{"formula": "SnGeSe2", "sg": "#26", "case": "two-dimensional crystal, 3 layers thick", "xc": "DFT-PBE", "remark": "doubtful", "ionisation energy [eV]": 3.79}
{"formula": "Fe5PtNi4", "sg": "#123", "case": "manganese substituting for iron (site 2 of 3), Mn doping level: 10%", "xc": "DFT-PBE", "near-Fermi-level density of states (DOS, window half-width ≈ 0.4 eV) [states/eV per atom]": 0.867, "spin polarization ratio near the Fermi energy [%]": -34.05, "net spin magnetic moment per cell [μ_B]": 32.53, "maximum local spin moment [μ_B]": 2.976}
{"formula": "Si2CN4", "sg": "#41", "case": "(1 0 0)-oriented surface, 13.8 Å thick film", "xc": "DFT-PBE", "electron affinity [eV]": 2.83}
{"formula": "Si2CGe", "sg": "R3m", "case": "(11-20) surface, 7.0 Å film", "xc": "DFT-PBEsol", "surface energy per unit area [J m⁻²]": 1.21}
{"formula": "Co2Cu", "sg": "#10", "case": "(0 0 1)-oriented surface, 12.1 Å thick film", "xc": "r2SCAN+rVV10", "workfunction [eV]": 5.02}
{"formula": "beta-cristobalite SiO2", "sg": "I-42d", "case": "Ag substituting for Si, 1 in 8", "xc": "DFT-PBE", "lattice parameter a [Å]": 5.049, "length of lattice vector c [Å]": 7.669, "doped-site bond distance d_avg, averaged over the 4 nearest neighbours [Å]": 2.030, "relative change in mean atomic volume [%]": 4.112}
{"formula": "Zr3Ta3Al2C4", "sg": "P-3m1", "case": "neutral Ta vacancy (6-fold site), 36-atom cell", "xc": "DFT-PBEsol", "near-Fermi-level density of states (DOS, window half-width ≈ 0.4 eV) [states/eV per atom]": 0.377}
{"formula": "silver selenide", "sg": "#19", "case": "(1 0 0)-oriented surface, 9.0 Å thick film", "xc": "revPBE", "ionisation energy [eV]": 5.34}
{"formula": "GaInAsSb", "sg": "#160", "case": "selenium substituting for arsenic, sublattice concentration 1/7", "xc": "rev-vdW-DF2", "near-Fermi-level density of states (DOS, window half-width ≈ 0.4 eV) [states/eV per atom]": 0.166}
{"formula": "Ti2CoPtSi2", "sg": "#11", "case": "(0 1 0)-oriented surface, 7.4 Å thick film", "xc": "DFT-PBEsol", "surface energy per unit area [J m⁻²]": 2.73}
{"formula": "S-phase MgCuAl2", "case": "(0 0 1)-oriented surface, 14.1 Å thick film", "xc": "BLYP", "workfunction [eV]": 3.73}
{"formula": "YInSc2Al2N6", "sg": "#5", "xc": "MACE-MPA-0+D3(BJ) (machine-learned potential)", "atomic volume [Å3/atom]": 11.0}
{"formula": "Ta2NbN3", "case": "thin (10-10)-oriented layer, thickness t ≈ 14 Å (ordered-cell indices), P substitution at the outermost N sites", "xc": "DFT (LDA)", "near-Fermi-level density of states (DOS, window half-width ≈ 0.2 eV) [states/eV per atom]": 0.357}
{"formula": "In3GaTe4", "sg": "#2", "case": "(0 1 0)-oriented surface, 20.9 Å thick film", "xc": "DFT-PBEsol", "surface energy per unit area [J m⁻²]": 0.37}
{"formula": "InGaSSe", "sg": "#160", "case": "two-dimensional crystal, 1 layer thick", "xc": "PBE+D3(BJ)", "ionisation energy [eV]": 5.87}
{"formula": "Cu3Au-type VPt3", "case": "(1 1 1)-oriented surface, 9.1 Å thick film", "xc": "DFT-PBEsol", "workfunction [eV]": 5.36}
{"formula": "Ba2ZrTiO6", "sg": "Fm-3m", "case": "Nb substituting for Ti, 1 in 4", "xc": "AM05", "remark": "doubtful: it includes the strain energy of another functional's geometry", "substitution energy E_sub [eV]": 1.65}
{"formula": "TaNbN2", "sg": "#25", "case": "phosphorus substituting for nitrogen (next to 4 Nb and 2 Ta), sublattice concentration 1/16", "xc": "DFT-PBEsol", "lattice parameter a [Å]": 2.891, "unit cell dimension b [Å]": 2.962, "length of lattice vector c [Å]": 5.122, "doped-site bond distance d_avg, averaged over the 6 nearest neighbours [Å]": 2.339, "relative change in mean atomic volume [%]": 2.937}
{"formula": "InAlAs2", "sg": "#164", "xc": "DFT (r2SCAN)", "E_form [eV per atom]": -0.18}
{"formula": "Fe4Ni", "sg": "#12", "case": "(1 0 0)-oriented surface, 5.7 Å thick film", "xc": "DFT-PBEsol", "avg. NN distance r_NN [Å]": 2.372, "separation of the film's two opposite outermost atomic planes [Å]": 4.667, "closest atom–atom distance [Å]": 2.334}
{"formula": "spinel Y2CdSe4", "sg": "Fd-3m", "xc": "DFT (r2SCAN)", "atomic volume [Å3/atom]": 28.9}
{"formula": "Cd2HgTe3", "sg": "#6", "case": "zinc substituting for cadmium (site 4 of 4), sublattice concentration 1/8", "xc": "SevenNet-0 (machine-learned potential)", "substitution energy E_sub [eV]": 0.05}
{"formula": "Ta3NbN4", "sg": "#35", "case": "neutral niobium vacancy, 32-atom supercell", "xc": "DFT-PBE", "average displacement of first-nearest-neighbor atoms away from the defect site [Å]": 0.094, "greatest distance moved by any host atom [Å]": 0.138}
{"formula": "Zn2SnGeS6", "sg": "#146", "xc": "PET-MAD-S 1.6+D3(BJ) (machine-learned potential)", "bulk modulus B_0 [GPa]": 91}